Computed values

formula; symmetry; functional; result
RbK5O3; C2/m; r2SCAN+rVV10; "electric field gradient Vzz at Rb 15.7 ×10²¹ V/m²; EFG asymmetry parameter η at the Rb site 0.52; magnitude of CQ(Rb) 50.8 MHz; max. NQR freq. (Rb) 26.5 MHz"
Ca9In4H; I4/m; DFT-r2SCAN; "electric field gradient Vzz at In -10.2 ×10²¹ V/m²; EFG asymmetry parameter η at the In site 0.89; magnitude of CQ(In) 190 MHz; max. NQR freq. (In) 29.5 MHz; electric field gradient Vzz at H -0.04 ×10²¹ V/m²; EFG asymmetry parameter η at the H site 0.00"
ZrO(SeO4); C2/c; DFT-r2SCAN; "electric field gradient Vzz at Zr -29.1 ×10²¹ V/m²; EFG asymmetry parameter η at the Zr site 0.08; magnitude of CQ(Zr) 124 MHz; max. NQR freq. (Zr) 37.1 MHz; electric field gradient Vzz at Se 2.21 ×10²¹ V/m²; EFG asymmetry parameter η at the Se site 0.97"
MgAu2; Cmcm; DFT-r2SCAN; "electric field gradient Vzz at Mg -0.18 ×10²¹ V/m²; EFG asymmetry parameter η at the Mg site 0.34; magnitude of CQ(Mg) 0.875 MHz; max. NQR freq. (Mg) 0.257 MHz"
C5H5BrClN; Pca21; r2SCAN+rVV10; "electric field gradient Vzz at N 2.80 ×10²¹ V/m²; EFG asymmetry parameter η at the N site 0.40; magnitude of CQ(N) 1.38 MHz; max. NQR freq. (N) 1.17 MHz; electric field gradient Vzz at Br 81.0 ×10²¹ V/m²; EFG asymmetry parameter η at the Br site 0.13"
Cs4RbF5; I4/m; DFT-r2SCAN; "electric field gradient Vzz at Cs 2.60 ×10²¹ V/m²; EFG asymmetry parameter η at the Cs site 0.34; magnitude of CQ(Cs) 0.216 MHz; max. NQR freq. (Cs) 0.046 MHz; electric field gradient Vzz at Rb 2.49 ×10²¹ V/m²; EFG asymmetry parameter η at the Rb site 0.00"
FeNp2N3; Immm; DFT-r2SCAN; "electric field gradient Vzz at Fe 0.89 ×10²¹ V/m²; EFG asymmetry parameter η at the Fe site 0.17"
CsK4AgP2; P63/mmc; r2SCAN+rVV10; "electric field gradient Vzz at Cs 4.47 ×10²¹ V/m²; EFG asymmetry parameter η at the Cs site 0.00; magnitude of CQ(Cs) 0.370 MHz; max. NQR freq. (Cs) 0.079 MHz; electric field gradient Vzz at Ag -27.1 ×10²¹ V/m²; EFG asymmetry parameter η at the Ag site 0.00"
C12H8Cu2N4S3; P2/c; r2SCAN+rVV10; "electric field gradient Vzz at Cu -6.36 ×10²¹ V/m²; EFG asymmetry parameter η at the Cu site 0.52; magnitude of CQ(Cu) 33.8 MHz; max. NQR freq. (Cu) 17.7 MHz"
BaRh4Sb2O12; I4/m; DFT-r2SCAN; "electric field gradient Vzz at Sb 7.03 ×10²¹ V/m²; EFG asymmetry parameter η at the Sb site 0.21; magnitude of CQ(Sb) 92.4 MHz; max. NQR freq. (Sb) 27.5 MHz"
Y2MgRu2; P4/mbm; DFT-r2SCAN; "electric field gradient Vzz at Ru 5.62 ×10²¹ V/m²; EFG asymmetry parameter η at the Ru site 0.93; magnitude of CQ(Ru) 62.5 MHz; max. NQR freq. (Ru) 16.7 MHz"
Ba6RhPdAu2; R3; DFT-r2SCAN; "electric field gradient Vzz at Pd -0.38 ×10²¹ V/m²; EFG asymmetry parameter η at the Pd site 0.00; magnitude of CQ(Pd) 6.13 MHz; max. NQR freq. (Pd) 1.84 MHz"
Ag5Sc2Cl12; C2/m; r2SCAN+rVV10; "electric field gradient Vzz at Sc -2.31 ×10²¹ V/m²; EFG asymmetry parameter η at the Sc site 0.30; magnitude of CQ(Sc) 12.3 MHz; max. NQR freq. (Sc) 2.61 MHz"
Ba3MgW2O9; C2; r2SCAN+U; "electric field gradient Vzz at Mg -0.156 ×10²¹ V/m²; EFG asymmetry parameter η at the Mg site 0.61; magnitude of CQ(Mg) 0.749 MHz; max. NQR freq. (Mg) 0.211 MHz; electric field gradient Vzz at W -7.67 ×10²¹ V/m²; EFG asymmetry parameter η at the W site 0.49"
double perovskite Ca2NiOsO6; -; r2SCAN+U; "electric field gradient Vzz at Ca -2.05 ×10²¹ V/m²; EFG asymmetry parameter η at the Ca site 0.12; magnitude of CQ(Ca) 2.02 MHz; max. NQR freq. (Ca) 0.432 MHz; electric field gradient Vzz at Ni 1.26 ×10²¹ V/m²; EFG asymmetry parameter η at the Ni site 0.64"
In3Se; R-3m; r2SCAN+rVV10; "electric field gradient Vzz at Se 5.36 ×10²¹ V/m²; EFG asymmetry parameter η at the Se site 0.00"